First-principles data

crystal, case, theory, IP [eV]
Bi2Se3, "sheet, under +1% of biaxial strain in its plane", DFT-HSE06, 6.5